Calculated properties

Within rev-vdW-DF2//r2SCAN+rVV10, the reaction Zr(OiPr)* + F* + iPrOH(g) → Zr(OiPr)2* + HF(g) at a top Zr atom (originally bonded to 6 F; already out on the surface, 6.4 Å from its lattice site) on fluorinated m-ZrO2(-111), F areal density 18.0 × 10¹⁴ cm⁻² (in a rebuilt form of the surface, 1.33 nm² cell) (remark: not checked against measurements; includes a rearrangement of the surface; the last uptake includes an O atom's return to its site; the surface has many rebuilt forms, and lower ones may exist; the surface is metastable, as it has a lower form) is found to have a ΔE of ligand uptake of -0.33 eV.